DFT results

bare Mo(110), MoOF4 adsorbed on a full inhibitor layer of acetylacetone (enol) (bound by Hacac → C5H7O2* + ½ H2; 3.3 per nm²), less one molecule per cell,, 1.54 nm² cell / r2SCAN+rVV10 / smallest adsorbate–substrate Mo–Mo separation: 2.67 Å